At the DFT (r2SCAN) level, the HfO2/crystalline ScZrC2 interface, interfacial oxygen 7 nm⁻² (remark: a learned potential made the glass; this method failed its lab check) shows an effective workfunction Φ_eff of 4.663 eV.
According to DFT (r2SCAN), the HfO2/largely disordered Ru3Lu interface (remark: a learned potential made the glass; this method failed its lab check) has an effective workfunction Φ_eff of 4.006 eV.
According to DFT (r2SCAN), Os on amorphous SiO2 (remark: a learned potential made the glass) has an effective workfunction Φ_eff of 4.633 eV, a Φ_m of the separated electrode of 4.876 eV and an unrelaxed work of separation of 0.845 J/m^2.
At the DFT (r2SCAN) level, the ZrO2/AuZr interface (remark: a learned potential made the glass; this method failed a lab check: effective work function on HfO₂) shows an effective workfunction Φ_eff of 3.715 eV.
According to DFT (r2SCAN), the ZrO2/crystalline NbZrN2 interface, interfacial oxygen 7 nm⁻² (remark: a learned potential made the glass; this method failed its lab check) has an effective workfunction Φ_eff of 4.549 eV.
At the DFT (r2SCAN) level, Ni3Ru on amorphous Al2O3 (remark: a learned potential made the glass; this method failed a lab check: effective work function on HfO₂) shows an effective workfunction Φ_eff of 4.499 eV.
At the DFT (r2SCAN) level, the HfO2/NiRu interface (remark: a learned potential made the glass; this method failed a lab check: effective work function on HfO₂) shows an effective workfunction Φ_eff of 4.376 eV.
At the DFT (r2SCAN) level, the HfO2/HfZn interface (remark: a learned potential made the glass; this method failed a lab check: effective work function on HfO₂) shows an effective workfunction Φ_eff of 3.566 eV.
At the DFT (r2SCAN) level, the ZrO2/crystalline ReW interface, interfacial oxygen 4.5 nm⁻² (remark: a learned potential made the glass; this method failed its lab check) shows an effective workfunction Φ_eff of 4.351 eV.
At the DFT (r2SCAN) level, the HfO2/crystalline Hf3TaC4 interface, interfacial oxygen 2 nm⁻² (remark: a learned potential made the glass; this method failed its lab check) shows an effective workfunction Φ_eff of 4.960 eV.
At the DFT (r2SCAN) level, the ZrO2/largely disordered NbTl interface, interfacial oxygen 4.5 nm⁻² (remark: a learned potential made the glass; this method failed its lab check) shows an effective workfunction Φ_eff of 4.082 eV.
According to DFT (r2SCAN), the Al2O3/Pt3Sb interface (remark: a learned potential made the glass; this method failed a lab check: effective work function on HfO₂) has an effective workfunction Φ_eff of 4.973 eV.
At the DFT (r2SCAN) level, the HfO2/crystalline MoZn interface, interfacial oxygen 4.5 nm⁻² (remark: a learned potential made the glass; this method failed its lab check) shows an effective workfunction Φ_eff of 4.824 eV.
At the DFT (r2SCAN) level, the Al2O3/Pt3Al interface (remark: a learned potential made the glass; this method failed a lab check: effective work function on HfO₂) shows an effective workfunction Φ_eff of 4.995 eV.
According to DFT (r2SCAN), the Al2O3/crystalline MoTiC2 interface (remark: a learned potential made the glass; this method failed its lab check) has an effective workfunction Φ_eff of 4.246 eV.
According to DFT (r2SCAN), the Al2O3/crystalline VWN2 interface, interfacial oxygen 7 nm⁻² (remark: a learned potential made the glass; this method failed its lab check) has an effective workfunction Φ_eff of 5.986 eV.
According to DFT (r2SCAN), the SiO2/PdZn interface (remark: a learned potential made the glass) has an effective workfunction Φ_eff of 3.954 eV, a Φ_m of the separated electrode of 4.274 eV and an unrelaxed work of separation of 0.226 J/m^2.
According to DFT (r2SCAN), the Al2O3/largely disordered HfNi interface, interfacial oxygen 2 nm⁻² (remark: a learned potential made the glass; this method failed its lab check) has an effective workfunction Φ_eff of 3.666 eV.
According to DFT (r2SCAN), the Al2O3/crystalline BeNi interface (remark: a learned potential made the glass; this method failed its lab check) has an effective workfunction Φ_eff of 4.318 eV.
According to DFT (r2SCAN), crystalline NbTiC2 on amorphous ZrO2 with 7 O/nm² between them (remark: a learned potential made the glass; this method failed its lab check) has an effective workfunction Φ_eff of 3.890 eV.
According to DFT (r2SCAN), the Al2O3/crystalline MoWC2 interface, interfacial oxygen 2 nm⁻² (remark: a learned potential made the glass; this method failed its lab check) has an effective workfunction Φ_eff of 4.858 eV.
According to DFT (r2SCAN), the HfO2/crystalline Mo3ScN4 interface, interfacial oxygen 2 nm⁻² (remark: a learned potential made the glass; this method failed its lab check) has an effective workfunction Φ_eff of 4.432 eV.
At the DFT (r2SCAN) level, crystalline Ta3MoN4 on amorphous ZrO2 with 4.5 O/nm² between them (remark: a learned potential made the glass; this method failed its lab check) shows an effective workfunction Φ_eff of 4.353 eV.
According to DFT (r2SCAN), the HfO2/AlSi3 interface (remark: a learned potential made the glass; this method failed a lab check: effective work function on HfO₂) has an effective workfunction Φ_eff of 3.433 eV.
According to DFT (r2SCAN), Ru3Ca on amorphous Al2O3 (remark: a learned potential made the glass; this method failed a lab check: effective work function on HfO₂) has an effective workfunction Φ_eff of 3.395 eV.
According to DFT (r2SCAN), the Al2O3/Ni3Ca interface (remark: a learned potential made the glass; this method failed a lab check: effective work function on HfO₂) has an effective workfunction Φ_eff of 3.485 eV.
At the DFT (r2SCAN) level, Re3Bi on amorphous ZrO2 (remark: a learned potential made the glass; this method failed a lab check: effective work function on HfO₂) shows an effective workfunction Φ_eff of 4.426 eV.
At the DFT (r2SCAN) level, the ZrO2/crystalline Ti3AlN4 interface (remark: a learned potential made the glass; this method failed its lab check) shows an effective workfunction Φ_eff of 3.535 eV.
At the DFT (r2SCAN) level, the HfSiO4/crystalline MoNbN2 interface (remark: a learned potential made the glass; this method failed its lab check) shows an effective workfunction Φ_eff of 3.917 eV.
According to DFT (r2SCAN), crystalline PdRu on amorphous HfO2 with 2 O/nm² between them (remark: a learned potential made the glass; this method failed its lab check) has an effective workfunction Φ_eff of 5.108 eV.
At the DFT (r2SCAN) level, crystalline Ti3YC4 on amorphous Al2O3 with 7 O/nm² between them (remark: a learned potential made the glass; this method failed its lab check) shows an effective workfunction Φ_eff of 4.195 eV.
According to DFT (r2SCAN), crystalline TiW on amorphous Al2O3 with 2 O/nm² between them (remark: a learned potential made the glass; this method failed its lab check) has an effective workfunction Φ_eff of 4.090 eV.